Computed values

HSE predicts that marcasite LiO2 [Pnnm] has a theoretical Eg (direct) of 2.38 eV.
r²SCAN predicts that delafossite CuInO2 [R-3m] has a theoretical Eg (direct) of 1.18 eV.
r²SCAN+U gives MgCoO3 [P-1] a theoretical Eg (direct) of 1.59 eV.
r²SCAN+rVV10 predicts that Hg2OS [P1] has a theoretical Eg (direct) of 1.15 eV.